First-principles data

Within HISS, a tin substitutional paired with hydrogen in an interstitial position (Sn(Si)–H(i)) in Si (net spin moment: 0 μB for charge +1, 1 μB for charge 0, metastable defect configuration for charge 0) (remark: one charge is never the lowest (negative U); such barriers missed their lab check, and real ones can be far lower) is found to have an electron capture barrier from Marcus theory (initial charge state +1) of 0.00 eV.